{"formula": "MgCu6In", "sg": "Amm2", "xc": "DFT (r2SCAN)", "reflectance at a wavelength of 450 nm [%]": 49, "reflectance at a wavelength of 550 nm [%]": 70, "reflectance at a wavelength of 633 nm [%]": 87, "reflectance at a wavelength of 650 nm [%]": 88}
{"formula": "monoclinic ThB4O8", "sg": "C2/c, no. 15", "xc": "DFT (r2SCAN)", "E_form [eV per atom]": -2.95}
{"formula": "hexagonal Hf5ZnBi3", "sg": "P63/mcm, no. 193", "xc": "DFT (r2SCAN)", "product of resistivity and electron mean free path along the least favourable axis [×10⁻¹⁶ Ω m²]": 35.1}
{"formula": "tetragonal RhPd3Cu2", "sg": "P4/mmm, no. 123", "xc": "DFT (r2SCAN)", "volume-normalized absorption cross section of a small nanosphere in water (400–700 nm) [μm²/μm³]": 15, "volume-normalized absorption cross section of a small nanosphere in water (700–1350 nm) [μm²/μm³]": 3.2}
{"formula": "monoclinic Bi5Sb3", "sg": "Cm, no. 8", "xc": "r2SCAN+rVV10", "nearest-neighbour Bi–Sb distance [angstrom]": 2.99, "nearest-neighbour Bi–Bi distance [angstrom]": 3.06}
{"formula": "Ag3PbF7", "sg": "Cm", "xc": "DFT (r2SCAN)", "energy separation between the two highest valence bands [eV]": 0.00}
{"formula": "monoclinic Cs3SmHo2S6", "sg": "C2/m, no. 12", "xc": "r2SCAN+rVV10", "volume [Å³ per atom]": 28.8}
{"formula": "monoclinic Sc4PI5", "sg": "C2/m, no. 12", "xc": "r2SCAN+rVV10", "CIE L*": 56, "a* (CIELAB colour)": 7, "CIE 1976 b* coordinate": 23, "CIELAB chroma C*": 24}
{"formula": "monoclinic Y2Mn2B2C", "sg": "C2/m, no. 12", "xc": "DFT (r2SCAN)", "mean ε2 over 800–2500 nm (interband only, no Drude term)": 22}
{"formula": "monoclinic NaBiCd2Cl8", "sg": "P2/m, no. 10", "xc": "r2SCAN+rVV10 shifted to the HSE06 gap", "n∞": 1.94, "optical permittivity ε_opt": 3.77, "index of refraction at 589 nm": 2.00, "birefringence in the long-wavelength limit": 0.031, "double refraction for 589 nm light": 0.029, "Abbe number Vd": 21}
{"formula": "tetragonal ordered Cd0.5Zn0.5SnAs2", "sg": "I-4, no. 82", "xc": "GW (G₀W₀@HSE06)", "theoretical band gap Eg [eV]": 0.57}
{"formula": "rhombohedral Li2AgAl2", "sg": "R-3m, no. 166", "xc": "DFT (r2SCAN)", "unscreened Drude ħω_p [eV]": 6.42, "minimum unscreened plasma energy over polarizations [eV]": 5.73, "ħω of the lowest plasmon [eV]": 13.92, "solar absorptance at zero transmittance [%]": 40, "VLT (10 nm film) [%]": 18, "bandwidth of hyperbolic dispersion [eV]": 0.00}
{"formula": "tetragonal Th5Ge4As", "sg": "I4/m, no. 87", "xc": "DFT (r2SCAN)", "Im ε_inter at ħω = 3 eV": 14, "Im ε_inter at ħω = 5 eV": 8.2}
{"formula": "Ba2P6O17", "sg": "P21", "xc": "DFT (r2SCAN)", "Eg (r2SCAN, no SOC) [eV]": 6.26}
{"formula": "NbRuPt2", "sg": "P4/mmm", "xc": "DFT (r2SCAN)", "theoretical band gap Eg [eV]": 0.00}
{"formula": "IrPtZn2", "sg": "P4/mmm", "xc": "DFT (r2SCAN)", "nearest-neighbour Ir–Zn distance [angstrom]": 2.59, "nearest-neighbour Pt–Zn distance [angstrom]": 2.64}
{"formula": "gillardite (Cu3Ni(OH)6Cl2)", "xc": "r2SCAN+U", "compression modulus [GPa]": 76}
{"formula": "YZnTe2", "sg": "Amm2", "xc": "r2SCAN+rVV10", "volume-normalized absorption cross section of a small nanosphere in water (400–700 nm) [μm²/μm³]": 9.6, "volume-normalized absorption cross section of a small nanosphere in water (700–1350 nm) [μm²/μm³]": 10}
{"formula": "cubic Rh7Si", "sg": "Fm-3m, no. 225", "xc": "DFT (r2SCAN)", "volume [Å³ per atom]": 13.5}
{"formula": "tetragonal Sr2SnBi4", "sg": "P-4m2, no. 115", "xc": "r2SCAN+rVV10", "ωp [eV]": 4.33, "RMS Fermi velocity [×10⁵ m/s]": 8.36, "electrical resistivity times electron MFP [×10⁻¹⁶ Ω m²]": 30.6, "smallest intraband plasma frequency [eV]": 0.91, "largest principal plasma frequency [eV]": 5.26, "ρλ along the most favorable axis [×10⁻¹⁶ Ω m²]": 22.0}
{"formula": "orthorhombic Sc3MgO", "sg": "Pmmm, no. 47", "xc": "DFT (r2SCAN)", "magnitude of the O quadrupole coupling constant [MHz]": 1.51, "highest nuclear quadrupole resonance frequency of oxygen [MHz]": 0.445}
{"formula": "CuNiPuO6", "sg": "P42nm", "xc": "r2SCAN+U", "E_form [eV per atom]": -1.53}
{"formula": "rhombohedral ordered CsMg0.5Zn1.5F6", "sg": "R-3m, no. 166", "xc": "DFT (r2SCAN)", "N(EF) [per eV per atom]": 0.27}
{"formula": "tetragonal ScHfIn", "sg": "I4mm, no. 107", "xc": "DFT (r2SCAN)", "real part of the dielectric function at 633 nm": 3.4, "dielectric loss factor ε″ at 633 nm wavelength": 21}
{"formula": "orthorhombic Y3TcO7", "sg": "C2221, no. 20", "xc": "DFT (r2SCAN)", "volume [Å³ per atom]": 13.1}
{"formula": "monoclinic Pd3CuSb", "sg": "P21/m, no. 11", "xc": "DFT (r2SCAN)", "volume [Å³ per atom]": 15.5}
{"formula": "hexagonal Sc6PdSi2", "sg": "P-62m, no. 189", "xc": "DFT (r2SCAN)", "mean ε2 over 800–2500 nm (interband only, no Drude term)": 33}
{"formula": "LaScAu4In2", "sg": "R-3m", "xc": "DFT (r2SCAN)", "asymmetry parameter of the electric field gradient at In": 0.00, "magnitude of the In quadrupole coupling constant [MHz]": 12.6, "highest nuclear quadrupole resonance frequency of indium [MHz]": 2.10}
{"formula": "Pb3Sb2Te2S4", "sg": "R-3m", "xc": "r2SCAN+rVV10", "mh (∥ ab) [m_e]": 0.16, "mh* (∥ c) [m_e]": 0.18}
{"formula": "orthorhombic Ba3ThF10", "sg": "Cmcm, no. 63", "xc": "DFT (r2SCAN)", "Bader partial charge averaged over Ba sites [e]": 1.74, "Bader partial charge averaged over Th sites [e]": 3.00, "Bader partial charge averaged over F sites [e]": -0.82}
{"formula": "RbPaV2O8", "sg": "P-3m1", "xc": "DFT (r2SCAN)", "occupation n_4p per Rb atom": 6.0, "normalized first moment of the occupied Rb 4p projected density of states about the VBM [eV]": -8.08, "occupation n_6d per Pa atom": 1.5, "normalized first moment of the occupied Pa 6d projected density of states about the VBM [eV]": -2.85, "occupation n_5f per Pa atom": 1.5, "normalized first moment of the occupied Pa 5f projected density of states about the VBM [eV]": -1.84}
{"formula": "monoclinic YCmCl6", "sg": "C2, no. 5", "xc": "r2SCAN+rVV10", "DOS effective mass md* of the conduction band [m_e]": 18, "Nc at 300 K [per cm³]": 1.9e+21, "ΔE to next CB (same spin) [eV]": 0.08, "energy distance to the bottom of the conduction band of opposite spin [eV]": 0.64, "effective hole mass [m_e]": 2.5, "hole effective mass parallel to the layers [m_e]": 4.5}